First-principles data

Task: estimate the HSE06 result for the O-Ti pair (ON–TiAl) in AlN (net charge 0, S = 1 spin state, roughly Cs-symmetric).
Answer: net unpaired spin on all aluminum atoms combined 0.13 electrons, net unpaired spin on all nitrogen atoms combined 0.16 electrons, net unpaired spin on all oxygen atoms combined 0.07 electrons and net unpaired spin on all titanium atoms combined 1.63 electrons

Task: estimate the PBEsol ΔSCF on r²SCAN geometries result for the As-Si pair (AsGa–SiGa) in GaAs (charge +1, atom: Ga with 4 As at 2.43 to 2.49 Å, 4.0 Å from the defect) (remark: such values missed their lab check, which had only other elements; one k-point can split like atoms by about 0.3 eV).
Answer: Ga 2p core-level shift (CLS) referenced to the ideal bulk crystal 0.32 eV

Task: estimate the RPBE//r²SCAN+rVV10 result for the reaction GeH3SiH3(g) → GeH3* + SiH3* (dissociative adsorption) at the two atoms of one dimer (bare Si and bare Si) on otherwise chlorine-covered, 2×1-reconstructed (001) surface of silicon (2.36 nm² surface cell) (remark: r2SCAN+rVV10 missed its lab check on barriers; a lower path may exist).
Answer: ΔE‡ relative to the adsorbed reactants 1.28 eV, barrier height measured from the separated reactants 1.19 eV and reverse barrier 2.66 eV

Q: What does rev-vdW-DF2 give for a bilayer of WSiGeN4 (N-Ge-N-W-N-Si-N from the bottom) on MoSi2N4 in AbBcBbA CaAbAaC stacking (sites labeled bottom to top, uppercase for anions and lowercase for cations, strained to the same lattice parameter) (remark: not checked against measurements)?
A: The relative stacking energy (reference: AbBcBbA BcCaCcB) is 4.65 meV per unit cell, the vdW gap d_vdW (atomic plane to atomic plane) is 2.965 Å, the electrostatic potential step Δφ across the slab (vacuum above minus below) is 463.4 mV, the interlayer shear mode of rigid layers is 15.0 cm⁻¹ and the rigid-layer LBM frequency is 28.6 cm⁻¹.

Q: What does r²SCAN+rVV10 give for the reaction O-ZrI3* + H2O → O-ZrI2(OH)* + HI (co-reactant's ligand exchange; following O-H* + ZrI4 → O-ZrI3* + HI; the grafted Zr is bonded to one O and one OH of the surface) on (101) surface of α-cristobalite SiO₂ with 4.9 Q³ silanols per nm² (1.63 nm² surface cell) (remark: charges from the smooth valence density)?
A: The Bader charge on the reacting Zr atom in the transition state is 2.42 e and the Bader charge on the reacting I atom in the transition state is -0.39 e.

Task: estimate the LAK on r²SCAN geometries result for a Ga atom (bonded to 4 O; 3.52 Å from the defect) at an O vacancy holding one H (charge -1; as H on metal; the missing O was bonded to 1 In and 2 Ga; nearest metals In at 1.9 Å, Ga at 2.0 Å, Ga at 2.8 Å, Ga at 3.5 Å and Ga at 3.6 Å) in amorphous In-Ga mixed oxide with a molar In-to-Ga ratio of 1:5 (remark: such values missed their lab check; a learned potential made the glass; it may ionize in a larger cell; metals trap two of the electrons, and in HSE06 such forms are almost never as stable as charge +1).
Answer: ⁷¹Ga C_Q 16.2 MHz

Task: estimate the DD-r²SCAN + one-dimensional multiphonon theory with HSE06 coupling result for interstitial H next to interstitial O in β-Ga2O3 (C2/m) (net spin 1 μB at charge +2 and 0 μB at charge +1) (remark: the pair isn't bound at some charges; other routes probably dominate; such values missed their lab check badly, and real capture can be far faster).
Answer: direct multiphonon-emission cross section for conduction-band electron capture at 300 K, q = +2 1.8e-22 cm²

Q: What does G0W0@ωB97X-D3(BJ)//ωB97X-D3(BJ) give for gaseous Fe(CO)3(PF3) (name: tricarbonyl(trifluorophosphine)iron) (remark: not checked against measurements; a ground state's spin is unsure)?
A: The binding energy of occupied level 19 counted down from the HOMO, degenerate levels counted once is 19.3 eV, the binding energy of occupied level 20 counted down from the HOMO, degenerate levels counted once is 19.6 eV, the binding energy of occupied level 21 counted down from the HOMO, degenerate levels counted once is 22.5 eV, the binding energy of occupied level 22 counted down from the HOMO, degenerate levels counted once is 35.2 eV, the binding energy of occupied level 23 counted down from the HOMO, degenerate levels counted once is 38.2 eV and the binding energy of occupied level 24 counted down from the HOMO, degenerate levels counted once is 39.7 eV.

Task: estimate the RPBE//rev-vdW-DF2 result for the reaction Al(MeCp)I2* → Al(MeCp)I* + I* on Al-terminated D023-ZrAl3(110).
Answer: activation energy (Ea) relative to the adsorbed reactant state 0.08 eV and ETS − E(gas-phase reactant) -0.92 eV

Task: estimate the r²SCAN ΔSCF on r²SCAN+rVV10 geometries result for a B atom (bonded to 3 F, and to F of the surface) of intact adsorbed BF3 on fluorinated monoclinic HfO₂(-111) surface (18.3 F/nm²) (θ = 0.76 nm⁻²) (remark: not checked against measurements; the surface is metastable, as it has a lower form; a bond of the surface opens).
Answer: B 1s core-level shift with respect to B bound to 3 F atoms in gaseous BF₃ -1.35 eV, initial-state part of BE(B 1s) − BE(1s of B bonded to 3 F in BF₃ gas) 0.53 eV and screening term in ΔEB(B 1s) relative to B bound to 3 F in BF₃(g) -1.88 eV

Q: What does PBE0-D3(BJ)//ωB97X-D3(BJ) give for the reactant complex (RC) of the protolysis In(CH₃)₂(NH₂)(g) + NH₃(g) → In(CH₃)(NH₂)₂(g) + CH₄(g) (2S+1 = 1) (remark: not checked against measurements)?
A: The enthalpy relative to the separated reactants at 298 K is -60.9 kJ/mol.

Task: estimate the PBEsol on r²SCAN+rVV10 geometries result for a shorted capacitor of polar (Pca21) ZrO2 (001) between CoAl(110) electrodes (8 cation planes thick, CsCl-type CoAl strained to fit the film, abrupt single-domain model, polarization counted from cubic fluorite, polarized from bottom to top, with one O moved from the film's outermost layer into the electrode at the bottom interface, one per 80 Å², neutral cell) (remark: the same calculation in r2SCAN+rVV10 missed its lab check; the electrode is strained by up to 6.5%; an energy is sensitive to spin).
Answer: energy cost of moving the O atom from the film into the electrode 3.07 eV

Q: What does r2SCAN give for an O vacancy near the interface of SiO2 on 4H-SiC(1-100) (2.0 Å into the amorphous SiO2 from interface 1, at a site bonded to 2 Si) (remark: one site in one model; one charge is only metastable; a nearby site is lower; a lower state of another sort isn't counted; the same calculation in HSE06 missed its lab check)?
A: The (+2/0) charge transition level above the VBM of 4H-SiC is -0.81 eV.

Task: estimate the LAK ΔSCF on r²SCAN geometries result for a Mo atom (bonded to 1 O at 2.03 Å, 8 Mo at 2.51 to 3.23 Å and 1 Y at 3.56 Å; bonded to the added Y; in the electrode's outer plane) at Y on Hf's site (3.0 Å into the monoclinic HfO2(010) from the electrode's outer plane) in a stack of monoclinic HfO2(010) between Mo(110) electrodes with 5.6 more O per nm² (remark: atoms' shifts narrowly missed their lab check; one small model of the interface; atoms move off their sites).
Answer: Mo 3d5/2 XPS peak position in binding energy (EF = 0, calibrated to one measured peak) 227.94 eV and Mo 3d core-level shift relative to the mean binding energy inside the defect-free electrode -0.25 eV

Task: estimate the r2SCAN result for InSb (F-43m) with Ge on 6.25% of the Sb sites (9.0×10²⁰ cm⁻³) (periodic array of neutral dopants, at the undoped r2SCAN+rVV10 lattice, no spin-orbit coupling) (remark: not checked against measurements).
Answer: M_rms·V_cell for dopant scattering of holes (q = 0.68 Å⁻¹, states 0.27 eV from Ev) 56 eV Å³

Q: What does r²SCAN+rVV10 give for perovskite BaTiO3 with 4 Na for Ba and 4 Ta for Ti in 8 formula units (one quasi-random cell, stress-free, space group Cc, pseudocubic axes a ≤ b ≤ c) (remark: not checked against measurements)?
A: The a-axis lattice constant is 3.960 Å, the lattice parameter b is 3.981 Å, the cell length c is 3.981 Å, the unit-cell volume per formula unit (V/Z) is 62.77 Å³, the mean octahedron–anion–octahedron bond angle is 175.1 deg and the maximum deviation of the cell angles from 90° is 0.2 deg.